Simulation summary

Task: estimate the r²SCAN result for an In atom (bonded to 6 O; to 5 O without the defect; 2.73 Å from the defect) at an O vacancy holding one H (charge +1; as H on metal; the missing O was bonded to 2 In and 1 Zn; nearest metals In at 2.1 Å, Zn at 2.5 Å, Zn at 2.6 Å, In at 2.7 Å and Zn at 3.2 Å) in amorphous 2:1:2 indium-gallium-zinc oxide (remark: not checked against measurements; a learned potential made the glass; without the cell's charged background, about 0.2 eV higher per unit of positive charge; with the core hole its sign may differ).
Answer: initial-state contribution to the In 1s binding energy shift from the average over In atoms in the defect-free film 0.37 eV and In 1s binding energy shift without final-state effects, relative to the same atom in the absence of the defect 0.07 eV

Task: estimate the r²SCAN result for an In atom (with a share of the trapped electrons; neighbours O at 2.07, 2.10 and 2.19 Å; nearest metal In at 2.92 Å; 1.41 Å from the defect) at an O vacancy (charge 0; the missing O was bonded to 4 In; nearest metals In at 1.4 Å, In at 2.0 Å, In at 2.4 Å, In at 2.5 Å and Zn at 3.3 Å) in a-InZnO (In:Zn = 1:1) (remark: not checked against measurements; a learned potential made the glass; with the core hole its sign may differ).
Answer: initial-state contribution to the In 1s binding energy shift from the average over In atoms in the defect-free film 0.52 eV and In 1s binding energy shift without final-state effects, relative to the same atom in the absence of the defect 0.58 eV

Q: What does r²SCAN give for an In atom (bonded to 6 O; 2.78 Å from the defect) at an O vacancy (charge +2; the missing O was bonded to 4 In; nearest metals In at 2.3 Å, In at 2.4 Å, In at 2.5 Å, In at 2.8 Å and Zn at 3.4 Å) in a-InZnO (In:Zn = 2:1) (remark: not checked against measurements; a learned potential made the glass; without the cell's charged background, about 0.2 eV higher per unit of positive charge; with the core hole its sign may differ)?
A: The initial-state contribution to the In 1s binding energy shift from the average over In atoms in the defect-free film is 0.27 eV and the In 1s binding energy shift without final-state effects, relative to the same atom in the absence of the defect is 0.07 eV.

Task: estimate the r²SCAN result for an In atom (bonded to 5 O; 3.16 Å from the defect) at interstitial H (charge -1; as H on metal; nearest metals Zn at 1.7 Å, In at 1.9 Å, Zn at 2.6 Å, In at 3.2 Å and In at 3.3 Å) in amorphous 5:1:3 indium-gallium-zinc oxide (remark: not checked against measurements; a learned potential made the glass; usually not the lowest form at this charge; includes a lasting rearrangement of the glass; without the cell's charged background, about 0.2 eV higher per unit of positive charge; with the core hole its sign may differ).
Answer: initial-state contribution to the In 1s binding energy shift from the average over In atoms in the defect-free film 0.01 eV and In 1s binding energy shift without final-state effects, relative to the same atom in the absence of the defect -0.07 eV

Q: What does r²SCAN give for an In atom (with a share of the trapped electrons; neighbours O at 2.06, 2.22, 2.23 and 2.37 Å; nearest metal In at 2.93 Å; 1.95 Å from the defect) at an O vacancy holding one H (charge -1; as H on metal; the missing O was bonded to 3 In; nearest metals In at 1.7 Å, In at 1.9 Å, In at 2.3 Å, Zn at 3.0 Å and In at 3.8 Å) in amorphous In-Zn oxide (In:Zn = 5:1) (remark: not checked against measurements; a learned potential made the glass; it may ionize in a larger cell; metals trap two of the electrons, and in HSE06 such forms are almost never as stable as charge +1; without the cell's charged background, about 0.2 eV higher per unit of positive charge; with the core hole its sign may differ)?
A: The initial-state contribution to the In 1s binding energy shift from the average over In atoms in the defect-free film is 0.20 eV and the In 1s binding energy shift without final-state effects, relative to the same atom in the absence of the defect is 0.21 eV.

Task: estimate the r²SCAN result for an In atom (bonded to 6 O; 3.74 Å from the defect) at an O vacancy holding two H (charge 0; as two H on metals; the missing O was bonded to 1 In and 2 Zn; nearest metals Zn at 1.9 Å, In at 2.1 Å, Zn at 2.1 Å, Zn at 2.8 Å and Zn at 3.0 Å) in amorphous 5:1:6 indium-gallium-zinc oxide (remark: not checked against measurements; a learned potential made the glass; includes a lasting rearrangement of the glass; with the core hole its sign may differ).
Answer: initial-state contribution to the In 1s binding energy shift from the average over In atoms in the defect-free film -0.34 eV and In 1s binding energy shift without final-state effects, relative to the same atom in the absence of the defect 0.05 eV

Task: estimate the r²SCAN result for an In atom (with a share of the trapped electrons; neighbours O at 2.07, 2.14, 2.20, 2.28 and 2.43 Å; nearest metal In at 2.85 Å; 1.89 Å from the defect) at an O vacancy with one H 2.9 Å away (charge -1; as H on metal; the missing O was bonded to 3 In; the metals nearest to the vacant site are In at 1.9 Å, In at 1.9 Å, In at 2.0 Å, Zn at 2.9 Å and Ga at 3.5 Å) in melt-quenched amorphous InGaZnO4 (quench rate 3 K/ps) (remark: not checked against measurements; a learned potential made the glass; metals trap two of the electrons, and in HSE06 such forms are almost never as stable as charge +1; includes a lasting rearrangement of the glass; without the cell's charged background, about 0.2 eV higher per unit of positive charge; with the core hole its sign may differ).
Answer: initial-state contribution to the In 1s binding energy shift from the average over In atoms in the defect-free film 0.03 eV and In 1s binding energy shift without final-state effects, relative to the same atom in the absence of the defect 0.42 eV

Task: estimate the r²SCAN result for an In atom (bonded to 5 O and 1 H; to 5 O without the defect; 2.07 Å from the defect) at interstitial H (charge -1; as H on metal; nearest metals In at 2.0 Å, In at 2.1 Å, In at 2.1 Å, In at 2.4 Å and In at 4.0 Å) in a-InGaO (In:Ga = 3:1) (remark: not checked against measurements; a learned potential made the glass; usually not the lowest form at this charge; without the cell's charged background, about 0.2 eV higher per unit of positive charge; with the core hole its sign may differ).
Answer: initial-state contribution to the In 1s binding energy shift from the average over In atoms in the defect-free film -0.23 eV and In 1s binding energy shift without final-state effects, relative to the same atom in the absence of the defect -0.03 eV